MACE-MPA-0 (machine-learned potential) run on orthorhombic Cu2Ir (space group #63) finished: G_VRH = 54.95 GPa, E_Hill = 150.2 GPa, Poisson's ratio (Voigt–Reuss–Hill average) = 0.367, longitudinal sound velocity vl (polycrystalline) = 4.372 km s⁻¹, transverse sound velocity vt of the polycrystalline aggregate = 2.003 km s⁻¹, ΘD (elastic) = 286.5 K
DFT-PBEsol run on hexagonal Mg2CdBN3 (space group #194) finished: G_VRH = 26.01 GPa, E_Hill = 72.04 GPa, elastic modulus C11 = 146.0 GPa, elastic modulus C12 = 110.9 GPa, elastic modulus C13 = 49.66 GPa, elastic modulus C33 = 229.1 GPa
MACE-MPA-0 (machine-learned potential) run on orthorhombic TaVO4 (space group #31) finished: G_VRH = 65.62 GPa, E_Hill = 171.4 GPa, Poisson's ratio (Voigt–Reuss–Hill average) = 0.306, longitudinal sound velocity vl (polycrystalline) = 5.762 km s⁻¹, transverse sound velocity vt of the polycrystalline aggregate = 3.047 km s⁻¹, ΘD (elastic) = 448.1 K
PET-OMat-S (machine-learned potential) run on cubic Mo3IrN (space group #221) finished: G_VRH = 136.4 GPa, E_Hill = 354.4 GPa, elastic modulus C11 = 553.4 GPa, elastic modulus C12 = 164.8 GPa, elastic modulus C44 = 107.3 GPa, Poisson's ratio (Voigt–Reuss–Hill average) = 0.299
PET-OMat-S (machine-learned potential) run on orthorhombic Zr2PtNi (space group #38) finished: G_VRH = 43.24 GPa, E_Hill = 118.4 GPa, Poisson's ratio (Voigt–Reuss–Hill average) = 0.369, longitudinal sound velocity vl (polycrystalline) = 4.564 km s⁻¹, transverse sound velocity vt of the polycrystalline aggregate = 2.081 km s⁻¹, ΘD (elastic) = 265.8 K
GFN1-xTB (tight binding) run on orthorhombic BAl3P2As2 (space group #35) finished: G_VRH = 39.61 GPa, E_Hill = 102.3 GPa, Poisson's ratio (Voigt–Reuss–Hill average) = 0.292, empirical Vickers hardness estimate = 5.981 GPa, longitudinal sound velocity vl (polycrystalline) = 6.383 km s⁻¹, transverse sound velocity vt of the polycrystalline aggregate = 3.461 km s⁻¹
MACE-MPA-0 (machine-learned potential) run on YSc2SiC (space group P4/mmm) finished: G_VRH = 73.10 GPa, E_Hill = 175.2 GPa, elastic modulus C11 = 212.1 GPa, elastic modulus C12 = 49.49 GPa, elastic modulus C13 = 39.84 GPa, elastic modulus C33 = 191.6 GPa
MACE-MPA-0 (machine-learned potential) run on tetragonal Nb7Si (space group #139) finished: G_VRH = 30.99 GPa, E_Hill = 88.20 GPa, elastic modulus C11 = 242.8 GPa, elastic modulus C12 = 181.0 GPa, elastic modulus C13 = 162.5 GPa, elastic modulus C33 = 230.2 GPa
MEAM (force field) run on tetragonal Mn2FeNi3 (space group #123) finished: G_VRH = 63.64 GPa, E_Hill = 169.3 GPa, elastic modulus C11 = 291.2 GPa, elastic modulus C12 = 79.75 GPa, elastic modulus C13 = 123.5 GPa, elastic modulus C33 = 261.8 GPa
DFT-r2SCAN run on Ti3Te2Se (space group R32) finished: G_VRH = 68.23 GPa, E_Hill = 167.4 GPa, elastic modulus C11 = 155.3 GPa, elastic modulus C12 = 55.65 GPa, elastic modulus C13 = 71.43 GPa, elastic modulus C33 = 231.9 GPa
DFT (LDA) run on tetragonal RbAgC2 (space group #123) finished: G_VRH = 16.03 GPa, E_Hill = 41.80 GPa, elastic modulus C11 = 30.01 GPa, elastic modulus C12 = 19.26 GPa, elastic modulus C13 = 1.77 GPa
MACE-MPA-0 (machine-learned potential) run on tetragonal TaNbO5 (space group #129) finished: G_VRH = 38.31 GPa, E_Hill = 101.2 GPa, elastic modulus C11 = 186.2 GPa, elastic modulus C12 = 99.04 GPa, elastic modulus C13 = 62.99 GPa, elastic modulus C33 = 96.57 GPa
PET-MAD-S 1.6 (machine-learned potential) run on rhombohedral CaPdAlGe (space group #160) finished: G_VRH = 33.52 GPa, E_Hill = 86.68 GPa, elastic modulus C11 = 142.0 GPa, elastic modulus C12 = 69.48 GPa, elastic modulus C13 = 34.87 GPa, elastic modulus C33 = 92.48 GPa
DFT (LDA) run on antifluorite potassium monoxide finished: G_VRH = 15.93 GPa, E_Hill = 41.93 GPa, elastic modulus C11 = 77.04 GPa, elastic modulus C12 = 18.57 GPa, elastic modulus C44 = 10.35 GPa
DFT-PBEsol run on tetragonal ordered InAs0.25Sb0.75 (space group #121) finished: G_VRH = 21.63 GPa, E_Hill = 56.04 GPa, elastic modulus C11 = 64.99 GPa, elastic modulus C12 = 35.89 GPa, elastic modulus C13 = 36.02 GPa, elastic modulus C33 = 64.70 GPa
DFT-PBEsol run on CsRb3Gd4S8 (space group R-3m), on the lattice of CsRb3Gd4Se8 finished: G_VRH = 19.30 GPa, E_Hill = 46.26 GPa, elastic modulus C11 = 61.57 GPa, elastic modulus C12 = 12.51 GPa, elastic modulus C13 = 7.77 GPa, elastic modulus C33 = 52.07 GPa
PET-OMat-S (machine-learned potential) run on rhombohedral HfTi3MoC5 (space group #160) finished: G_VRH = 176.6 GPa, E_Hill = 433.0 GPa, elastic modulus C11 = 496.2 GPa, elastic modulus C12 = 141.4 GPa, elastic modulus C13 = 156.4 GPa, elastic modulus C33 = 470.9 GPa
PET-OMat-S (machine-learned potential) run on Y2Pt10In3Ga (space group Amm2) finished: G_VRH = 49.84 GPa, E_Hill = 135.2 GPa, Poisson's ratio (Voigt–Reuss–Hill average) = 0.356, longitudinal sound velocity vl (polycrystalline) = 3.845 km s⁻¹, transverse sound velocity vt of the polycrystalline aggregate = 1.816 km s⁻¹, ΘD (elastic) = 234.5 K
PET-OMat-S (machine-learned potential) run on tetragonal Mn3CoPd2 (space group #123) finished: G_VRH = 44.82 GPa, E_Hill = 120.5 GPa, elastic modulus C11 = 163.7 GPa, elastic modulus C12 = 90.24 GPa, elastic modulus C13 = 127.9 GPa, elastic modulus C33 = 157.6 GPa
MACE-MPA-0 (machine-learned potential) run on CaPb2 (space group R-3m) finished: G_VRH = 14.72 GPa, E_Hill = 37.62 GPa, elastic modulus C11 = 43.71 GPa, elastic modulus C12 = 18.22 GPa, elastic modulus C13 = 20.78 GPa, elastic modulus C33 = 47.85 GPa
r²SCAN+D3(BJ) run on C4Br4S3 (space group P-1), on the lattice of C4Cl4S3 finished: G_VRH = 9.06 GPa, E_Hill = 23.93 GPa, Poisson's ratio (Voigt–Reuss–Hill average) = 0.321
MACE-MPA-0 (machine-learned potential) run on tetragonal LiGa3As2Se2 (space group #115) finished: G_VRH = 23.11 GPa, E_Hill = 59.03 GPa, elastic modulus C11 = 92.64 GPa, elastic modulus C12 = 15.35 GPa, elastic modulus C13 = 33.09 GPa, elastic modulus C33 = 53.82 GPa
DFT-PBEsol run on monoclinic Mg3CdHgSeTe4 (space group #8) finished: G_VRH = 12.69 GPa, E_Hill = 34.37 GPa, Poisson's ratio (Voigt–Reuss–Hill average) = 0.355, longitudinal sound velocity vl (polycrystalline) = 3.354 km s⁻¹, transverse sound velocity vt of the polycrystalline aggregate = 1.592 km s⁻¹
DFT-PBEsol run on rhombohedral NaBiSTe (space group #160) finished: G_VRH = 19.86 GPa, E_Hill = 50.09 GPa, elastic modulus C11 = 73.22 GPa, elastic modulus C12 = 23.22 GPa, elastic modulus C13 = 21.26 GPa